First-principles data

TiRh2Al3 (P4/mmm), (110) surface, 8.3 Å film
functional: DFT-HSE06
remark: doubtful: it includes the strain energy of another functional's geometry
surface energy: 2.00 J/m²

tetragonal Ti2MoCu (P4/mmm), (110) face, thickness t = 6.7 Å
functional: DFT-r2SCAN
surface energy: 2.19 J/m²

tetragonal Mg4Au3Ga (P4/mmm), (110) face, thickness t = 6.9 Å
functional: DFT (LDA)
remark: doubtful: it includes the strain energy of another functional's geometry
surface energy: 1.12 J/m²

tetragonal ScAgAs2 (P4/nmm), (100) face, thickness t = 9.6 Å
functional: DFT (LDA)
remark: doubtful: it includes the strain energy of another functional's geometry
surface energy: 1.30 J/m²

trigonal La6RhCo2 (P-31m), (11-20) face, thickness t = 13.9 Å
functional: DFT-r2SCAN
surface energy: 0.85 J/m²

tetragonal SrRhGa (P4/nmm), (100) face, thickness t = 8.7 Å
functional: r²SCAN+SOC
remark: doubtful: it includes the strain energy of another functional's geometry
surface energy: 1.01 J/m²

La4YCu5 (P4/mmm), (110) surface, 5.0 Å film
functional: HSEsol
remark: doubtful: it includes the strain energy of another functional's geometry
surface energy: 0.91 J/m²

ZrCoCu2 (I4/mmm), (100) surface, 5.4 Å film
functional: DFT-r2SCAN
remark: doubtful: the cells may be in different spin or electronic states, so their differences needn't come from the stated change
surface energy: 1.92 J/m²

rhombohedral Cd4Se3Te (R3m), (11-20) face, thickness t = 10.9 Å
functional: PET-OMat-S (machine-learned potential)
surface energy: 0.22 J/m²

trigonal PdAuNiSn2 (P3m1), (11-20) face, thickness t = 4.4 Å
functional: DFT-r2SCAN
surface energy: 0.86 J/m²

monoclinic K2HSBr (P2_1/m), (010) face, thickness t = 14.4 Å
functional: PBEsol+D3(BJ)
remark: doubtful: it includes the strain energy of another functional's geometry
surface energy: 0.34 J/m²

monoclinic Sn5SSe4 (C2/m), (100) face, thickness t = 6.0 Å
functional: MS-PBEl
remark: doubtful: it includes the strain energy of another functional's geometry
surface energy: 0.23 J/m²

tetragonal Fe2Al (I4_1/amd), (001) face, thickness t = 11.2 Å
functional: GAM
remark: doubtful: it includes the strain energy of another functional's geometry
surface energy: 2.38 J/m²

NbIrIn (P-62m), (10-10) surface, 13.3 Å film
functional: DFT-r2SCAN
surface energy: 2.02 J/m²

orthorhombic Mg2ZrIr3 (Cmmm), (010) face, thickness t = 13.4 Å
functional: PET-OMAD-S (machine-learned potential)
surface energy: 2.22 J/m²

hexagonal C40 titanium disilicide, (0001) face, thickness t = 8.7 Å
functional: DFT (LDA)
surface energy: 2.10 J/m²

orthorhombic Au2Zn3 (Fdd2), (010) face, thickness t = 13.2 Å
functional: DFT-HSE06
remark: doubtful: it includes the strain energy of another functional's geometry
surface energy: 0.94 J/m²

tetragonal LaRuIrP2 (P4/nmm), (100) face, thickness t = 4.2 Å
functional: DFT-r2SCAN
surface energy: 1.46 J/m²

tetragonal Ta3Nb4Rh (P4/mmm), (110) face, thickness t = 6.9 Å
functional: PET-OMat-S (machine-learned potential)
surface energy: 2.14 J/m²

tetragonal SrInP (P4/nmm), (100) face, thickness t = 6.4 Å
functional: PET-OMat-S (machine-learned potential)
surface energy: 0.67 J/m²

wurtzite aluminum arsenide, (11-20) face, thickness t = 18.0 Å
functional: rSCAN
remark: doubtful: it includes the strain energy of another functional's geometry
surface energy: 0.77 J/m²

monoclinic Pd4AuIn (C2/m), (100) face, thickness t = 8.4 Å
functional: DFT-PBEsol
surface energy: 1.77 J/m²

tetragonal HfTiCu (P4/nmm), (110) face, thickness t = 4.3 Å
functional: DFT (LDA)
remark: doubtful: it includes the strain energy of another functional's geometry
surface energy: 2.30 J/m²

monoclinic PbSnSTe (P2_1/m), (010) face, thickness t = 8.6 Å
functional: DFT-HSE06
surface energy: 0.13 J/m²